monoclinic HfO2(-111) fluorinated to 18.3 F atoms/nm², surface F atom (bonded to Hf, and to Hf of the adsorbate; 0.5 Å below the adsorbate-free surface's top heavy atom; one of 3 alike) beside reacted HfI4 (split into HfI3 (on F) and I (on Hf)), surface concentration Γ = 0.76 nm⁻² by r²SCAN ΔSCF on r²SCAN+rVV10 geometries (remark: its lab check passed, but had no case like this; the surface is metastable, as it has a lower form; other products may be lower) => F 1s XPS peak position on a binding-energy scale zeroed at the adsorbate-free surface's vacuum level and calibrated with one measured line 691.95 eV
process RuI(CO)3(g) + e⁻ → Ru(CO)3(g) + I⁺(g) + 2e⁻ by B2GP-PLYP-D3(BJ)//ωB97X-D3(BJ) (remark: not checked against measurements; includes a large, rough spin-orbit shift) => thermodynamic threshold (T = 0 K) 12.60 eV
first Si-N hydrolysis intermediate (silicon nitride cluster model Si(NHSiH3)2(OH)-NHSiH3, H3PO4-assisted, aqueous), 3 further explicit waters, etchant at 1 mol/L, associative path; at this point: adduct by B3LYP-D4/C-PCM => r(Si–N_leaving) 2.052 Å
gas-phase DI channel e⁻ + MnCl2 → 2e⁻ + MnCl⁺ + Cl by CCSD(T)//ωB97X-D3(BJ) (remark: not checked against measurements) => thermodynamic threshold (T = 0 K) 12.39 eV
electron-attachment-induced cleavage of vapor-phase HNC into neutral NH and the atomic carbon anion, parent molecule: hydrogen isocyanide by PBE0-D3(BJ)//ωB97X-D3(BJ) (remark: not checked against measurements) => thermodynamic threshold (T = 0 K) 7.56 eV
cubic Y2O3 (space group Ia-3), Pb on Y's site, on the 8a site with 6 O neighbours at a mean 2.28 Å by r²SCAN with HSE06 band edges (remark: spin-orbit coupling matters here, and is left out; a charge may not be stable; the carriers may be the host's own; the host's gap may be too narrow; this method missed its lab check) => (−1/−2) charge transition level above the VBM 5.36 eV, (−1/−2) charge transition level below the CBM 0.29 eV, (−2/−3) charge transition level above the VBM 5.58 eV, (−2/−3) charge transition level below the CBM 0.07 eV
Mo(CH3NCH2)(N(CH3)2) adsorbed on Si-terminated tetragonal MoSi2(112) by optB88-vdW//rev-vdW-DF2 (remark: the same calculation in rev-vdW-DF2 missed its lab check) => ΔE_form (ref. Mo(s), CH4(g), NH3(g), H2(g)) 1.89 eV
the gas-phase dissociative ionization e⁻ + Ru(CO)4(SMe2) → Ru(CO)4⁺ + Me2S + 2 e⁻ by r²SCAN-D4//ωB97X-D3(BJ) (remark: not checked against measurements) => thermodynamic threshold (T = 0 K) 8.89 eV
gas-phase reaction Zr(vinyl)(NMe2)3 → ZrH(NMe2)3 + C2H2 by PBE0-D3(BJ) => size of the imaginary frequency along the reaction coordinate at the transition state 338 cm^-1, r‡(C···H), breaking 1.906 Å, r‡(Zr···C), breaking 2.540 Å, d_TS(Zr-H), forming bond 1.896 Å
amorphous InGaZnO4, In atom (bonded to 5 O; 3.95 Å from the defect) at an O vacancy holding one H (charge -1; as H on metal; the missing O was bonded to 1 In, 1 Ga and 1 Zn; nearest metals Zn at 2.0 Å, In at 2.1 Å, Ga at 2.2 Å, Ga at 2.6 Å and Ga at 2.9 Å) by LAK on r²SCAN geometries (remark: such values missed their lab check, which had only other elements; a learned potential made the glass; it may ionize in a larger cell; metals trap two of the electrons, and in HSE06 such forms are almost never as stable as charge +1) => indium-115 quadrupolar coupling C_Q -171 MHz
electron-attachment-induced cleavage of vapor-phase ZrCl(NH2) into neutral Zr(NH2) and the atomic chlorine anion by PBE0-D3(BJ)//ωB97X-D3(BJ) (remark: not checked against measurements; a ground state's spin is unsure) => thermodynamic threshold (T = 0 K) 1.83 eV
Si3Ge:Al (P-4m2, [Al] = 3.8×10²⁰ cm⁻³, 3.12% of Ge sites), long-range-ordered alloy, regularly spaced neutral dopants, constrained to the pristine r2SCAN cell, no SO coupling by HSE06 on r²SCAN geometries (remark: this method missed its lab check) => plasma effective mass of holes (undoped host, rigid bands, same carrier density) 0.331 m₀, unscreened Drude plasma frequency of the pure host with equivalent rigid-band hole doping 1.25 eV